With v2-sregTM, we obtain for the (100) surface of IrAl3 (space group P4_2/mnm, tetragonal) (13.1 Å film) an electronic density of states near the Fermi level (within about 0.2 eV) of 0.339 states/eV per atom.